Task: estimate the DFT-r2SCAN result for MgRu6P4 (P-6m2).
Answer: interband imaginary permittivity ε″ at 0.5 eV 39, interband imaginary permittivity ε″ at 0.75 eV 43, interband imaginary permittivity ε″ at 1 eV 35, interband imaginary permittivity ε″ at 1.25 eV 35, interband imaginary permittivity ε″ at 1.5 eV 29 and interband imaginary permittivity ε″ at 2 eV 24

Q: What does DFT-r2SCAN give for intermetallic Ti3Rh2Zn3 (P-62m)?
A: The unscreened Drude plasma energy is 3.15 eV, the smallest principal Drude plasma energy ħω_p is 2.82 eV, the lowest-energy plasmon is 13.82 eV, the localized surface plasmon resonance quality factor −ε_1/ε_2 at 633 nm is 0.11, the opaque-surface solar absorptance α_sol is 40 % and the T_lum (film thickness 10 nm) is 22 %.

Task: estimate the DFT-r2SCAN result for intermetallic CoGaAl2 (Cmcm).
Answer: interband imaginary permittivity ε″ at 3 eV 31 and interband imaginary permittivity ε″ at 5 eV 10

Q: What does DFT-r2SCAN give for rhodium boride (Rh3B) (Cmcm)?
A: The magnetic moment per atom is 0.31 μB per atom.

Q: What does DFT-r2SCAN give for NiPt2 (Pnma)?
A: The magnetic moment at the Ni site is 1.15 Bohr magnetons.

Task: estimate the DFT-r2SCAN result for sodium plutonium fluoride (NaPu2F8) (P-1).
Answer: cell volume per atom 13.8 Å³/atom

Q: What does DFT-r2SCAN give for KY(CN2)2 (Pbcn)?
A: The electron effective mass along a is 1.4 m₀, the electron mass parallel to the b-axis is 1.6 m₀ and the effective mass of electrons along the crystallographic c axis is 2.1 m₀.

Task: estimate the DFT-r2SCAN result for intermetallic Ag3In (P6_3/mmc).
Answer: ratio of absorption cross-section to particle volume for a small sphere suspended in water at wavelengths of 400 to 700 nm 21 μm²/μm³ and ratio of absorption cross-section to particle volume for a small sphere suspended in water at wavelengths of 700 to 1350 nm 1.5 μm²/μm³